Relaxed structures from a DFT study of an O vacancy near the interface of HfO2 on GaN(0001)

They can include metastable forms and reference structures, such as a clean host or a free molecule. Learned potentials proposed many of the starting structures, and made any amorphous part.

A periodic cell (Ga75H4Hf36N75O72, charge -1, net moment 1 μB), relaxed in r2SCAN:
262
Lattice="11.4785 0 0 -0.4415 11.47 0 0.3635 -0.1144 23.3649" pbc="T T T"
N 6.719 0.412 0.078
N 8.948 2.596 0.075
N 5.781 3.362 0.079
N 2.569 3.968 0.103
N 10.98 4.719 0.144
N 4.895 6.37 0.107
N 1.836 7.019 0.125
N 10.249 7.868 0.091
N 0.996 10.246 0.104
N 0.57 1.58 0.178
N 6.999 8.628 0.2
N 4.165 9.339 0.206
N 8.011 5.63 0.266
N 9.329 10.919 0.322
N 3.671 0.969 0.363
Ga 4.374 4.557 0.714
Ga 0.557 8.422 0.695
Ga 8.816 9.071 0.72
Ga 8.483 0.839 0.78
Ga 10.733 2.905 0.812
Ga 7.547 3.78 0.778
Ga 1.266 5.256 0.792
Ga 9.838 6.103 0.823
Ga 5.84 10.07 0.838
Ga 2.798 10.586 0.761
Ga 5.395 1.616 0.874
Ga 2.247 2.195 0.889
Ga 6.63 6.853 0.938
Ga 3.557 7.596 0.878
Ga -0.336 11.378 0.982
N 8.472 0.756 2.748
N 4.448 4.565 2.717
N 0.517 8.384 2.701
N 8.886 9.129 2.722
N 5.384 1.533 2.806
N 2.272 2.25 2.826
N 10.681 2.996 2.783
N 7.58 3.808 2.752
N 1.362 5.31 2.756
N 9.781 6.094 2.777
N 6.668 6.847 2.844
N 3.581 7.612 2.809
N 5.829 9.969 2.795
N 2.732 10.659 2.756
N -0.372 11.407 2.879
Ga 6.718 0.266 3.434
Ga 3.612 0.972 3.409
Ga 8.907 2.528 3.412
Ga 5.802 3.328 3.4
Ga 2.7 4.052 3.406
Ga 11.089 4.794 3.413
Ga 8.025 5.58 3.433
Ga 4.891 6.325 3.428
Ga 1.8 7.096 3.399
Ga 10.228 7.887 3.384
Ga 7.134 8.657 3.411
Ga 4.06 9.41 3.404
Ga 0.985 10.131 3.426
Ga 9.312 10.907 3.415
Ga 0.508 1.741 3.463
N 6.713 0.234 5.376
N 3.608 0.984 5.359
N 0.503 1.754 5.399
N 8.908 2.52 5.372
N 5.815 3.304 5.356
N 2.711 4.057 5.365
N 11.097 4.808 5.373
N 8.02 5.583 5.384
N 4.915 6.346 5.374
N 1.817 7.101 5.363
N 10.222 7.876 5.354
N 7.137 8.64 5.367
N 4.053 9.397 5.362
N 0.959 10.152 5.379
N 9.329 10.922 5.369
Ga 8.473 0.739 6.034
Ga 5.378 1.506 5.978
Ga 2.278 2.261 5.995
Ga 10.666 3.034 6.046
Ga 7.589 3.792 6.016
Ga 4.48 4.563 6
Ga 1.378 5.321 6.024
Ga 9.79 6.093 6.024
Ga 6.685 6.861 6.012
Ga 3.585 7.619 6.003
Ga 0.5 8.373 6.021
Ga 8.898 9.143 6.025
Ga 5.816 9.914 6.005
Ga 2.729 10.67 6.002
Ga 11.1 11.433 6.007
N 5.39 1.489 7.915
N 2.281 2.263 7.934
N 4.497 4.562 7.942
N 2.725 10.675 7.947
N 11.542 -0.019 7.954
N 8.481 0.73 7.987
N 10.681 3.038 8.002
N 7.607 3.783 7.967
N 1.378 5.319 7.988
N 9.787 6.088 7.984
N 6.681 6.868 7.97
N 3.581 7.618 7.964
N 0.493 8.375 7.975
N 8.898 9.147 7.979
N 5.812 9.908 7.952
Ga 5.823 3.267 8.547
Ga 6.702 0.216 8.594
Ga 3.622 1.004 8.555
Ga 0.527 1.757 8.642
Ga 2.73 4.037 8.563
Ga 8.011 5.587 8.592
Ga 4.91 6.348 8.6
Ga 1.818 7.107 8.618
Ga 10.203 7.871 8.649
Ga 7.134 8.656 8.639
Ga 4.05 9.404 8.596
Ga 0.945 10.179 8.566
Ga 9.362 10.92 8.645
Ga 8.937 2.505 8.66
Ga 11.091 4.811 8.696
N 6.712 0.198 10.536
N 3.657 1.015 10.476
N 5.831 3.252 10.47
N 2.767 4.031 10.497
N 7.983 5.587 10.537
N 4.038 9.411 10.549
N 0.946 10.184 10.497
N 0.577 1.751 10.588
N 8.945 2.489 10.631
N 4.885 6.352 10.566
N 1.801 7.107 10.598
N 10.19 7.881 10.604
N 7.122 8.674 10.591
N 9.384 10.918 10.604
N 11.094 4.832 10.684
Ga 7.577 3.776 11.062
Ga 4.529 4.52 11.116
Ga 1.446 5.257 11.148
Ga 6.677 6.889 11.146
Ga 0.471 8.442 11.123
Ga 2.714 10.719 11.072
Ga 11.587 -0.019 11.236
Ga 8.464 0.676 11.166
Ga 5.411 1.49 11.176
Ga 2.361 2.266 11.176
Ga 3.566 7.651 11.188
Ga 9.719 6.107 11.289
Ga 5.779 9.939 11.265
Ga 8.886 9.154 11.352
Ga 10.758 3.014 11.527
O 7.51 3.703 12.933
O 4.804 4.224 12.943
O 2.078 5.293 12.945
H 8.852 9.244 12.902
O 2.512 11.029 12.854
O 5.418 1.264 12.983
O 6.407 6.906 12.988
O 0.624 8.643 12.999
O 0.324 0.084 13.115
O 8.302 0.57 13.091
O 2.62 2.396 13.065
O 9.25 6.284 13.055
O 3.388 7.891 13.074
O 5.637 9.923 13.127
Hf 0.602 1.968 13.91
Hf 8.801 2.437 13.867
Hf 1.542 7.067 13.888
Hf 3.906 0.857 14.144
Hf 6.411 5.104 14.073
Hf 5.13 8.035 14.18
Hf 3.309 4.318 14.305
Hf 1.225 10.24 14.323
O 4.684 6.047 14.607
Hf 6.849 11.082 14.6
O 11.44 6.017 14.678
O 9.106 4.094 14.97
Hf 9.428 6.199 14.982
O 6.807 9.004 14.981
O 1.872 0.848 15.102
O 1.436 3.424 15.161
O 3.069 10.48 15.174
O 10.426 1.837 15.317
O 2.406 5.908 15.43
O 7.741 1.733 15.496
O 3.986 2.543 15.469
O 1.465 8.287 15.486
O 5.563 0.401 15.554
O 7.439 6.283 15.555
O 6.031 4.1 15.773
O 11.324 10.165 15.787
O 8.533 10.746 15.856
O 4.285 8.394 16.115
O 9.687 7.957 16.215
Hf 0.679 4.956 16.309
Hf 10.715 0.198 16.635
Hf 7.844 8.882 16.65
Hf 6.003 2.232 16.684
Hf 9.365 3.139 16.844
O 9.94 5.279 16.855
Hf 4.185 10.406 16.85
Hf 2.511 2.207 16.999
Hf 2.973 7.14 16.985
O 6.228 10.176 17.139
Hf -0.011 8.598 17.161
O 4.647 5.865 17.3
O 2.406 4.329 17.351
Hf 6.683 5.466 17.406
O 0.834 1.215 17.525
O 0.696 6.598 17.513
O 7.55 3.463 17.561
O 11.352 3.613 17.592
O 3.533 0.519 17.709
O 6.918 7.511 17.883
O 2.044 8.911 17.863
O 9.798 1.444 18.013
O 4.417 2.831 18.099
O 10.63 10.212 18.176
O 6.111 0.934 18.348
O 8.197 9.595 18.664
Hf 3.815 4.733 18.778
Hf 10.37 5.62 18.842
O 8.395 5.789 18.834
O 4.418 9.849 18.849
O 3.055 6.724 19.056
O 10.378 7.654 19.119
Hf 11.517 2.27 19.176
O 5.859 4.848 19.235
Hf 6.375 10.582 19.159
O 2.114 2.729 19.327
Hf 4.319 1.163 19.609
O 10.075 3.73 19.646
Hf 7.926 7.601 19.696
Hf 2.848 8.933 19.706
Hf 9.646 10.493 19.938
O 11.406 0.574 20.296
O 8.359 0.186 20.428
O 6.438 8.927 20.429
O 2.336 10.719 20.357
O 5.705 0.071 20.74
O 5.538 2.518 20.69
O 1.336 5.124 20.738
O 1.336 7.9 20.832
O 3.888 4.712 20.938
O 9.03 8.766 21.004
Hf 6.149 4.423 21.142
O 10.049 5.908 21.08
O 3.998 7.922 21.116
O 6.891 6.469 21.164
O 11.162 9.875 21.236
O 2.955 1.489 21.33
O 11.665 2.848 21.294
O 7.925 3.428 21.266
Hf 10.826 7.838 21.292
Hf 2.126 3.346 21.42
Hf 2.623 6.441 21.407
Hf 7.084 1.349 21.497
Hf 1.436 -0.047 21.612
Hf 9.988 3.933 21.671
Hf 5.782 8.025 22.046
H 8.275 5.751 22.639
H 3.991 0.958 22.709
H 9.793 10.802 22.674

A periodic cell (Ga75H4Hf36N75O72, charge -2), relaxed in r2SCAN:
262
Lattice="11.4785 0 0 -0.4415 11.47 0 0.3635 -0.1144 23.3649" pbc="T T T"
N 6.72 0.413 0.071
N 8.948 2.595 0.066
N 5.78 3.362 0.07
N 2.567 3.967 0.097
N 10.979 4.719 0.137
N 4.896 6.369 0.098
N 1.837 7.017 0.118
N 10.251 7.868 0.083
N 0.997 10.246 0.096
N 0.571 1.578 0.169
N 7 8.627 0.194
N 4.166 9.338 0.199
N 8.012 5.629 0.258
N 9.329 10.919 0.314
N 3.672 0.968 0.357
Ga 4.373 4.556 0.711
Ga 0.558 8.422 0.691
Ga 8.816 9.07 0.717
Ga 8.483 0.839 0.777
Ga 10.733 2.903 0.808
Ga 7.546 3.779 0.774
Ga 1.264 5.255 0.788
Ga 9.837 6.104 0.82
Ga 5.84 10.07 0.835
Ga 2.798 10.586 0.758
Ga 5.396 1.616 0.871
Ga 2.248 2.194 0.885
Ga 6.631 6.851 0.935
Ga 3.556 7.595 0.875
Ga -0.336 11.376 0.978
N 8.471 0.755 2.743
N 7.579 3.808 2.745
N 4.447 4.565 2.711
N 0.517 8.385 2.695
N 8.884 9.129 2.716
N 5.384 1.533 2.802
N 2.272 2.249 2.82
N 10.681 2.995 2.776
N 1.361 5.31 2.75
N 9.78 6.095 2.771
N 6.668 6.847 2.84
N 3.58 7.612 2.805
N 5.828 9.97 2.79
N 2.732 10.659 2.75
N -0.373 11.406 2.874
Ga 6.718 0.266 3.433
Ga 3.611 0.972 3.408
Ga 8.906 2.528 3.41
Ga 5.802 3.329 3.4
Ga 2.699 4.051 3.404
Ga 11.088 4.794 3.411
Ga 8.024 5.579 3.431
Ga 4.89 6.325 3.427
Ga 1.799 7.096 3.398
Ga 10.228 7.887 3.382
Ga 7.133 8.658 3.41
Ga 4.059 9.41 3.404
Ga 0.985 10.13 3.425
Ga 9.31 10.906 3.414
Ga 0.507 1.741 3.462
N 6.712 0.234 5.376
N 3.607 0.983 5.357
N 0.503 1.753 5.397
N 8.907 2.519 5.369
N 5.815 3.304 5.355
N 2.71 4.056 5.361
N 11.096 4.808 5.37
N 8.018 5.582 5.381
N 4.915 6.345 5.373
N 1.817 7.101 5.361
N 10.221 7.877 5.35
N 7.136 8.64 5.365
N 4.052 9.397 5.362
N 0.959 10.152 5.377
N 9.327 10.922 5.367
Ga 8.473 0.74 6.035
Ga 5.376 1.506 5.98
Ga 2.277 2.261 5.997
Ga 10.665 3.034 6.046
Ga 7.589 3.792 6.017
Ga 4.478 4.563 6.001
Ga 1.377 5.32 6.025
Ga 9.789 6.095 6.023
Ga 6.684 6.861 6.012
Ga 3.583 7.618 6.005
Ga 0.499 8.373 6.022
Ga 8.898 9.142 6.026
Ga 5.815 9.914 6.006
Ga 2.727 10.67 6.004
Ga 11.099 11.432 6.008
N 5.388 1.489 7.918
N 2.279 2.263 7.936
N 4.495 4.562 7.943
N 11.541 -0.021 7.955
N 8.479 0.732 7.99
N 10.68 3.038 8.002
N 7.607 3.783 7.969
N 1.376 5.318 7.989
N 9.784 6.092 7.982
N 6.678 6.869 7.971
N 3.578 7.619 7.967
N 0.492 8.375 7.978
N 8.896 9.149 7.981
N 5.81 9.909 7.954
N 2.724 10.677 7.951
Ga 5.822 3.268 8.547
Ga 6.701 0.217 8.596
Ga 3.618 1.007 8.561
Ga 0.525 1.756 8.646
Ga 2.727 4.038 8.568
Ga 8.01 5.589 8.592
Ga 4.908 6.348 8.603
Ga 1.815 7.103 8.624
Ga 7.132 8.657 8.64
Ga 4.048 9.404 8.598
Ga 0.944 10.178 8.57
Ga 9.361 10.921 8.648
Ga 8.94 2.507 8.664
Ga 11.088 4.813 8.699
Ga 10.201 7.872 8.652
N 6.712 0.2 10.539
N 3.653 1.019 10.485
N 5.831 3.252 10.471
N 2.768 4.031 10.503
N 7.981 5.591 10.537
N 0.946 10.179 10.503
N 0.576 1.746 10.596
N 8.948 2.49 10.637
N 4.885 6.354 10.57
N 1.799 7.101 10.609
N 10.186 7.886 10.609
N 7.12 8.676 10.594
N 4.037 9.412 10.553
N 9.381 10.92 10.61
N 11.088 4.832 10.689
Ga 7.579 3.778 11.056
Ga 4.531 4.521 11.119
Ga 6.675 6.891 11.146
Ga 0.47 8.437 11.129
Ga 2.712 10.721 11.073
Ga 11.587 -0.022 11.24
Ga 8.464 0.68 11.168
Ga 5.411 1.492 11.178
Ga 2.355 2.272 11.193
Ga 1.439 5.246 11.165
Ga 3.563 7.65 11.192
Ga 9.718 6.11 11.292
Ga 5.777 9.94 11.267
Ga 8.882 9.157 11.355
Ga 10.77 3.016 11.545
O 7.511 3.711 12.922
O 4.822 4.23 12.949
H 8.844 9.252 12.906
O 2.517 11.03 12.858
O 5.429 1.265 12.988
O 2.108 5.298 12.954
O 6.41 6.911 12.991
O 0.627 8.646 13.009
O 0.328 0.081 13.126
O 8.304 0.574 13.097
O 2.65 2.399 13.084
O 9.236 6.29 13.059
O 3.389 7.898 13.083
O 5.64 9.927 13.13
Hf 0.6 1.968 13.91
Hf 8.804 2.444 13.862
Hf 1.546 7.064 13.889
Hf 3.915 0.858 14.145
Hf 6.43 5.108 14.075
Hf 5.13 8.033 14.184
Hf 3.324 4.316 14.306
Hf 1.231 10.241 14.326
O 4.695 6.05 14.613
Hf 6.853 11.083 14.599
O 11.44 6.009 14.672
O 9.057 4.113 14.968
Hf 9.428 6.204 14.983
O 6.805 9.006 14.983
O 1.887 0.85 15.108
O 1.443 3.417 15.165
O 3.077 10.475 15.177
O 10.416 1.852 15.316
O 2.409 5.904 15.435
O 7.744 1.737 15.511
O 4.004 2.537 15.482
O 1.47 8.28 15.491
O 5.57 0.398 15.557
O 7.439 6.306 15.569
O 6.037 4.106 15.774
O -0.145 10.163 15.793
O 8.537 10.74 15.853
O 4.286 8.393 16.124
O 9.689 7.959 16.217
Hf 0.681 4.949 16.306
Hf 10.717 0.203 16.621
Hf 7.84 8.873 16.649
Hf 6.007 2.233 16.683
Hf 9.353 3.131 16.829
O 9.944 5.275 16.845
Hf 4.191 10.407 16.851
Hf 2.511 2.201 16.992
Hf 2.969 7.14 16.985
O 6.234 10.173 17.142
Hf -0.012 8.597 17.167
O 4.643 5.861 17.3
O 2.405 4.321 17.352
Hf 6.681 5.467 17.407
O 0.832 1.216 17.523
O 0.695 6.591 17.512
O 7.545 3.464 17.569
O 11.345 3.611 17.589
O 3.53 0.512 17.712
O 6.909 7.514 17.894
O 2.038 8.907 17.87
O 9.797 1.442 18.013
O 4.414 2.826 18.108
O 10.63 10.216 18.174
O 6.106 0.927 18.345
O 8.199 9.591 18.663
Hf 3.814 4.729 18.776
Hf 10.371 5.615 18.832
O 8.397 5.792 18.822
O 4.421 9.842 18.848
O 3.052 6.72 19.057
O 10.386 7.654 19.111
Hf 11.509 2.27 19.171
O 5.857 4.85 19.237
Hf 6.378 10.578 19.16
O 2.104 2.731 19.331
Hf 4.319 1.16 19.608
O 10.076 3.735 19.65
Hf 7.928 7.598 19.699
Hf 2.849 8.932 19.708
Hf 9.649 10.493 19.932
O 11.406 0.574 20.296
O 8.36 0.186 20.425
O 6.442 8.927 20.432
O 2.343 10.721 20.356
O 5.707 0.07 20.739
O 5.54 2.517 20.688
O 1.327 5.127 20.744
O 1.339 7.9 20.831
O 3.882 4.707 20.934
O 9.035 8.767 21
Hf 6.146 4.423 21.145
O 10.039 5.914 21.071
O 3.999 7.92 21.112
O 6.893 6.466 21.16
O 11.168 9.873 21.226
O 2.956 1.49 21.326
O 11.658 2.846 21.293
O 7.923 3.431 21.261
Hf 10.829 7.835 21.287
Hf 2.117 3.344 21.418
Hf 2.625 6.437 21.405
Hf 7.086 1.351 21.494
Hf 1.437 -0.047 21.61
Hf 9.986 3.937 21.672
Hf 5.781 8.023 22.048
H 8.274 5.753 22.632
H 3.992 0.958 22.704
H 9.792 10.803 22.666

A periodic cell (Ga75H4Hf36N75O72), relaxed in r2SCAN:
262
Lattice="11.4785 0 0 -0.4415 11.47 0 0.3635 -0.1144 23.3649" pbc="T T T"
N 6.72 0.45 0.069
N 8.966 2.636 0.135
N 5.768 3.452 0.101
N 2.563 4.054 0.097
N 10.254 7.895 0.067
N 0.998 10.281 0.076
N 0.598 1.698 0.197
N 10.986 4.747 0.177
N 4.846 6.439 0.172
N 1.814 7.063 0.23
N 6.985 8.668 0.204
N 4.137 9.383 0.18
N 8.005 5.668 0.281
N 9.341 10.974 0.273
N 3.669 1.036 0.357
Ga 0.528 8.468 0.72
Ga 8.817 9.114 0.661
Ga 8.486 0.878 0.792
Ga 7.547 3.825 0.806
Ga 4.365 4.626 0.752
Ga 9.832 6.138 0.82
Ga 5.825 10.107 0.828
Ga 2.796 10.648 0.761
Ga 0.117 0.001 0.915
Ga 5.401 1.682 0.851
Ga 2.258 2.264 0.922
Ga 10.742 2.959 0.874
Ga 1.237 5.283 0.862
Ga 3.542 7.674 0.941
Ga 6.624 6.896 0.95
N 8.455 0.803 2.747
N 4.425 4.623 2.742
N 0.492 8.446 2.71
N 8.869 9.187 2.685
N 2.713 10.72 2.746
N 0.056 -0.002 2.831
N 5.372 1.59 2.789
N 2.267 2.313 2.846
N 10.663 3.049 2.825
N 7.562 3.86 2.767
N 1.341 5.36 2.8
N 9.764 6.148 2.777
N 5.803 10.024 2.782
N 6.651 6.903 2.853
N 3.558 7.681 2.853
Ga 6.699 0.318 3.424
Ga 3.605 1.029 3.408
Ga 8.884 2.575 3.421
Ga 5.783 3.381 3.404
Ga 2.683 4.109 3.436
Ga 11.061 4.85 3.435
Ga 8.008 5.636 3.435
Ga 4.874 6.387 3.438
Ga 1.771 7.157 3.414
Ga 10.198 7.947 3.373
Ga 7.121 8.721 3.393
Ga 4.04 9.479 3.417
Ga 0.958 10.198 3.414
Ga 9.305 10.956 3.391
Ga 0.494 1.786 3.463
N 10.188 7.939 5.343
N 6.683 0.293 5.367
N 3.584 1.039 5.358
N 0.476 1.803 5.398
N 8.872 2.574 5.375
N 5.786 3.36 5.357
N 2.679 4.113 5.382
N 11.063 4.864 5.383
N 7.99 5.642 5.384
N 4.886 6.407 5.378
N 1.782 7.159 5.371
N 7.109 8.709 5.353
N 4.025 9.462 5.366
N 0.929 10.213 5.37
N 9.304 10.98 5.35
Ga 11.507 0.015 6.003
Ga 8.443 0.79 6.023
Ga 5.353 1.562 5.975
Ga 2.247 2.312 5.988
Ga 10.632 3.084 6.034
Ga 7.558 3.852 6.012
Ga 4.451 4.622 5.991
Ga 1.341 5.378 6.024
Ga 9.761 6.158 6.012
Ga 6.657 6.931 5.992
Ga 3.552 7.682 5.992
Ga 0.463 8.435 6.011
Ga 8.87 9.207 6.015
Ga 5.788 9.979 6
Ga 2.696 10.727 5.998
N 5.353 1.553 7.915
N 2.236 2.312 7.928
N 4.45 4.626 7.927
N 6.64 6.946 7.947
N 3.538 7.683 7.949
N 2.685 10.725 7.945
N 11.494 0.028 7.953
N 8.437 0.786 7.978
N 10.632 3.085 7.986
N 7.564 3.854 7.967
N 1.328 5.37 7.985
N 9.758 6.155 7.965
N 0.451 8.432 7.965
N 8.863 9.213 7.973
N 5.771 9.981 7.951
Ga 3.582 1.054 8.527
Ga 5.773 3.339 8.527
Ga 2.685 4.093 8.532
Ga 7.98 5.675 8.549
Ga 6.666 0.286 8.597
Ga 0.472 1.806 8.619
Ga 8.89 2.558 8.644
Ga 4.87 6.415 8.561
Ga 1.777 7.161 8.591
Ga 10.162 7.933 8.641
Ga 7.096 8.73 8.619
Ga 4.015 9.457 8.589
Ga 0.902 10.229 8.555
Ga 11.031 4.854 8.676
Ga 9.31 10.985 8.653
N 3.603 1.057 10.454
N 5.766 3.347 10.458
N 2.707 4.076 10.472
N 7.957 5.709 10.484
N 4.838 6.42 10.518
N 0.901 10.222 10.489
N 6.661 0.289 10.551
N 0.502 1.791 10.562
N 8.867 2.556 10.614
N 1.754 7.142 10.569
N 10.144 7.943 10.6
N 7.078 8.761 10.572
N 4.006 9.454 10.557
N 9.314 10.999 10.625
N 11.009 4.849 10.658
Ga 7.539 3.899 10.949
Ga 2.67 10.758 11.039
Ga 5.343 1.579 11.137
Ga 2.276 2.293 11.069
Ga 4.461 4.612 11.071
Ga 1.347 5.295 11.066
Ga 6.623 6.971 11.082
Ga 0.433 8.472 11.106
Ga 11.539 0.017 11.219
Ga 8.407 0.768 11.228
Ga 3.512 7.684 11.174
Ga 5.749 10.023 11.245
Ga 9.684 6.164 11.283
Ga 8.84 9.22 11.346
Ga 10.646 3.022 11.549
O 7.421 4.108 12.783
O 2.541 10.993 12.841
O 1.759 5.177 12.903
O 6.296 7.027 12.916
H 8.779 9.313 12.898
O 5.284 1.541 12.957
O 2.397 2.372 12.994
O 4.548 4.513 12.963
O 0.614 8.575 12.982
O 0.292 -0.006 13.101
O 9.364 6.3 13.097
O 3.333 7.796 13.077
O 5.636 10.082 13.139
O 8.166 0.735 13.184
Hf 1.473 6.979 13.883
Hf 0.467 1.784 14.033
Hf 7.971 2.627 14.009
Hf 6.234 5.268 14.036
Hf 3.924 0.776 14.146
Hf 2.982 3.996 14.088
Hf 5.125 8.294 14.088
Hf 1.265 10.129 14.308
Hf 7.007 11.024 14.772
O 9.252 3.83 14.935
O 11.456 5.901 14.903
O 4.853 6.4 14.873
O 6.927 8.917 14.931
O 1.896 0.738 15.041
O 6.356 3.433 15.008
Hf 9.426 6 14.996
O 3.144 10.382 15.143
O 1.337 3.262 15.253
O 2.513 5.711 15.294
O 10.517 1.617 15.403
O 5.581 0.404 15.474
O 3.91 2.509 15.475
O 7.427 5.984 15.536
O 1.474 8.187 15.45
O 7.836 1.502 15.755
O -0.104 10.071 15.756
O 8.676 10.585 15.877
O 4.443 8.481 16.11
O 9.658 7.765 16.165
Hf 0.866 4.899 16.448
Hf 3.791 6.679 16.585
Hf 7.936 8.76 16.644
Hf 10.787 0.04 16.71
Hf 5.899 2.189 16.666
Hf 9.309 2.909 16.84
Hf 4.272 10.432 16.851
O 6.353 10.182 17.013
Hf 2.527 2.145 17.11
O 9.266 5.079 17.102
O 5.079 5.249 17.121
Hf 0.088 8.459 17.113
O 2.535 4.317 17.395
O 0.839 1.173 17.547
O 7.404 3.285 17.515
O 11.228 3.649 17.551
Hf 7.138 5.351 17.635
O 3.504 0.437 17.717
O 0.319 6.406 17.651
O 7.063 7.408 17.923
O 1.813 8.892 17.969
O 9.815 1.311 18.064
O 6.024 0.747 18.236
O 4.429 2.724 18.161
O 10.656 10.05 18.166
O 3.438 6.667 18.618
O 8.23 9.529 18.67
O 4.497 9.66 18.737
Hf 3.962 4.656 18.875
Hf 10.287 5.484 18.873
Hf 6.424 10.491 19.111
Hf 11.49 2.197 19.195
O 10.162 7.54 19.249
O 2.055 2.669 19.287
O 5.959 4.802 19.319
O 8.323 5.675 19.29
Hf 2.911 8.667 19.549
Hf 4.368 1.026 19.644
O 10.017 3.591 19.661
Hf 7.977 7.609 19.821
Hf 9.713 10.4 19.928
O 11.456 0.505 20.326
O 8.4 0.11 20.381
O 6.454 8.896 20.447
O 2.562 10.508 20.36
O 5.772 -0.045 20.685
O 5.589 2.407 20.703
O 1.612 5.013 20.687
O 1.458 7.645 20.794
O 4.054 4.623 21.001
O 4.055 7.666 21.04
O 11.361 9.711 21.021
O 10.26 5.766 21.122
O 9.092 8.791 21.123
O 2.97 1.387 21.242
Hf 6.209 4.367 21.228
O 11.662 2.835 21.279
O 7.952 3.297 21.304
O 6.898 6.457 21.315
Hf 10.912 7.733 21.258
Hf 7.142 1.258 21.456
Hf 2.116 3.239 21.463
Hf 1.146 11.211 21.492
Hf 9.988 3.847 21.708
Hf 2.735 6.311 21.654
Hf 5.76 8.018 22.073
H 9.75 10.918 22.623
H 3.977 1.015 22.704
H 8.251 5.786 22.654
